Computed values

Q: What does PBEsol+DMFT give for NbWSe2Te2 [P-6m2]?
A: The largest lasting magnetic moment of any d shell in the paramagnetic regime is 0.277 μB, the largest instantaneous d-shell magnetic moment is 1.754 μB and the QP mass enhancement is 1.107.